{"formula": "AgIn2SbTe2", "sg": "I-4m2", "case": "temperature: 100", "xc": "Boltzmann equation in the hybrid HSE06", "average lattice thermal conductivity at 100 K from the Boltzmann transport equation (HSE06) [W/(m K)]": 12.10, "lowest directional lattice thermal conductivity at 100 K from the Boltzmann transport equation with HSE06 [W/(m K)]": 8.23, "κ_L,max/κ_L,min at 100 K (HSE06, BTE)": 1.70, "mean frequency-normalised phonon linewidth at 100 K from HSE06 Boltzmann transport [%]": 0.83, "coherence fraction κ_C/κ_L at 100 K (HSE06, BTE) [%]": 0.25}
{"formula": "CuAu-ordered AlAs2Ga", "case": "temperature: 100", "xc": "Boltzmann equation in the hybrid HSE06", "average lattice thermal conductivity at 100 K from the Boltzmann transport equation (HSE06) [W/(m K)]": 190.34, "lowest directional lattice thermal conductivity at 100 K from the Boltzmann transport equation with HSE06 [W/(m K)]": 176.31, "κ_L,max/κ_L,min at 100 K (HSE06, BTE)": 1.12, "mean frequency-normalised phonon linewidth at 100 K from HSE06 Boltzmann transport [%]": 0.07}